Calculated properties

Task: estimate the transition-state theory on rev-vdW-DF2//r2SCAN+rVV10 result for (dimethylamino)trimethylsilane adsorbed on dried amorphous SiO2, with strained, exposed Si and 1.4 free OH per nm² (1.45 nm² cell, gas at 10 Pa) (remark: not checked against measurements; one patch of a glass that a learned potential made; the slab has a lower form).
Answer: log10(θ) at adsorption-desorption equilibrium for the intact molecule, 250 °C, reactions ignored -0.7

Task: estimate the transition-state theory on r2SCAN+rVV10 result for dichlorobis(cyclopentadienyl)hafnium adsorbed on a full inhibitor layer of butanethiol (bound by BuSH → C4H9* + S* + ½ H2; 2.7 per nm²), less one molecule per cell, on bare W(110) (1.48 nm² cell, gas at 10 Pa) (remark: not checked against measurements; the inhibitors move aside, over an unknown barrier; with estimated vibrations).
Answer: log10(θ) at adsorption-desorption equilibrium for the intact molecule, 250 °C, reactions ignored -5.4

Q: What does transition-state theory on HSE06-D3(BJ)//r2SCAN+rVV10 give for dichlorodimethylsilane adsorbed on amorphous Si3N4 with 4.3 NH2 and 4.3 NH per nm² (1.16 nm² cell, gas at 10 Pa) (remark: not checked against measurements; one patch of a glass that a learned potential made; the slab has a lower form)?
A: The log10(θ) at adsorption-desorption equilibrium for the intact molecule, 250 °C, reactions ignored is -6.7.

Q: What does transition-state theory on rev-vdW-DF2//r2SCAN+rVV10 give for tetrakis(dimethylamido)hafnium adsorbed on a full inhibitor layer of (dimethylamino)trimethylsilane (bound by SiMe3(NMe2) + H* → SiC3H9* + C2H7N; 2.7 per nm²) on amorphous Al2O3 with 7.2 OH per nm² (1.11 nm² cell, gas at 10 Pa) (remark: not checked against measurements; one patch of a glass that a learned potential made; the slab has a lower form; with estimated vibrations)?
A: The log10(θ) at adsorption-desorption equilibrium for the intact molecule, 250 °C, reactions ignored is -9.5.

Q: What does transition-state theory on optB88-vdW//r2SCAN+rVV10 give for (cyclopentadienyl)tris(dimethylamido)hafnium adsorbed on a full inhibitor layer of acetic acid (bound by AcOH → C2H3O2* + ½ H2; 7.6 per nm²), less one molecule per cell, on bare Ru(0001) (1.57 nm² cell, gas at 10 Pa) (remark: not checked against measurements; with estimated vibrations)?
A: The log10(θ) at adsorption-desorption equilibrium for the intact molecule, 250 °C, reactions ignored is -8.3.

Q: What does transition-state theory on ωB97M-V//r2SCAN+rVV10 give for trichloro(cyclopentadienyl)hafnium adsorbed on a full inhibitor layer of bis(dimethylamino)dimethylsilane (bound by SiMe2(NMe2)2 + H* → SiC4H12N* + C2H7N; 1.7 per nm²) on OH-terminated amorphous HfO$_{2}$ (6.7 OH nm⁻²) (supercell area 1.19 nm², p$_{gas}$ = 10 Pa) (remark: not checked against measurements; one patch of a glass that a learned potential made; with estimated vibrations)?
A: The log10(θ) at adsorption-desorption equilibrium for the intact molecule, 250 °C, reactions ignored is -8.5.

Q: What does transition-state theory on rev-vdW-DF2//r2SCAN+rVV10 give for (2,4-dimethylpentadienyl)(ethylcyclopentadienyl)ruthenium adsorbed on a full inhibitor layer of butanethiol (bound by BuSH → C4H9S* + ½ H2; 5.6 per nm²) on clean TiN (100) facet (supercell area 1.78 nm², p$_{gas}$ = 10 Pa) (remark: not checked against measurements; the reference layer relaxed to a lower form; with estimated vibrations)?
A: The log10(θ) at adsorption-desorption equilibrium for the intact molecule, 250 °C, reactions ignored is -12.0.